Calculated properties

polar dissociation of an isolated WO₂H₂ molecule to W(O)H₂⁺ and O⁻ by electron impact by B2GP-PLYP-D3(BJ)//ωB97X-D3(BJ) (remark: not checked against measurements) => thermodynamic energy threshold E_thr at 0 K 14.56 eV